DFT results

[PBE+D3(BJ)] ordered Ga0.5Al0.5As0.5P0.5 [#24] (remark: doubtful: it includes the strain energy of another functional's geometry): energy relative to the composition-weighted average of GaAlP2 and GaAlAs2 in their P-4m2 forms = 3.507 meV per atom